Simulation summary

ωB97M-V//ωB97X-D3(BJ) run on gas-phase dissociation Ni(CO)3(CNMe) → Ni(CO)2(CNMe) + CO, CNMe: methyl isocyanide (remark: not checked against measurements) finished: bond dissociation energy at 0 K = 0.95 eV